First-principles data

Within DFT (PBEsol), Ti2Mo2N3 (space group I4/mmm) is found to have an elastic stiffness coefficient c33 of 672.3 GPa, an elastic stiffness coefficient c44 of 130.6 GPa, a ν_H of 0.253, an isotropic aggregate V_P of 8.573 km/s, a S-wave velocity of the polycrystalline material of 4.928 km/s and an elastic Debye temperature θ_D of 744.5 K.
Bi2 Sr3 (space group R3̄c) was studied in DFT (PBEsol), where its elastic stiffness coefficient c33 equals 24.02 GPa, its elastic stiffness coefficient c44 equals 8.88 GPa, its ν_H equals 0.354, its isotropic aggregate V_P equals 2.606 km/s, its S-wave velocity of the polycrystalline material equals 1.238 km/s and its elastic Debye temperature θ_D equals 116.8 K.
Within DFT (PBEsol), Ag3 Ge1 Mg4 (space group R3̄m) is found to have an elastic stiffness coefficient c33 of 121.6 GPa, an elastic stiffness coefficient c44 of 20.99 GPa, a ν_H of 0.354, an isotropic aggregate V_P of 4.131 km/s, a S-wave velocity of the polycrystalline material of 1.962 km/s and an elastic Debye temperature θ_D of 250.9 K.
Within DFT (PBEsol), Mn1 Pd4 Ti3 (space group P4/mmm) is found to have an elastic stiffness coefficient c33 of 216.6 GPa, an elastic stiffness coefficient c44 of 60.77 GPa, a ν_H of 0.384, an isotropic aggregate V_P of 5.250 km/s, a S-wave velocity of the polycrystalline material of 2.281 km/s and an elastic Debye temperature θ_D of 315.2 K.
Ni2 Ta5 Ti1 (space group P4̄m2) was studied in DFT (PBEsol), where its elastic stiffness coefficient c33 equals 395.6 GPa, its elastic stiffness coefficient c44 equals 76.06 GPa, its Γ-point frequency of the computational cell's topmost phonon branch equals 350.8 cm⁻¹, its ν_H equals 0.291, its isotropic aggregate V_P equals 4.919 km/s and its S-wave velocity of the polycrystalline material equals 2.670 km/s.
Within DFT (r2SCAN), Co1 Ir1 O6 Sr1 (space group P312) is found to have an elastic stiffness coefficient c33 of 110.9 GPa, an elastic stiffness coefficient c44 of 36.92 GPa, a ν_H of 0.322, an isotropic aggregate V_P of 5.185 km/s, a S-wave velocity of the polycrystalline material of 2.656 km/s and an elastic Debye temperature θ_D of 377.1 K.
Within DFT (PBEsol), Au1 Pt1 W1 (space group P4/nmm) is found to have an elastic stiffness coefficient c33 of 316.4 GPa, an elastic stiffness coefficient c44 of 52.89 GPa, a ν_H of 0.371, an isotropic aggregate V_P of 4.072 km/s, a S-wave velocity of the polycrystalline material of 1.842 km/s and an elastic Debye temperature θ_D of 246.1 K.
Within DFT (PBEsol), Ag2 Ru1 V1 (space group P4/nmm) is found to have an elastic stiffness coefficient c33 of 181.4 GPa, an elastic stiffness coefficient c44 of 74.20 GPa, a ν_H of 0.318, an isotropic aggregate V_P of 4.902 km/s, a S-wave velocity of the polycrystalline material of 2.531 km/s and an elastic Debye temperature θ_D of 341.9 K.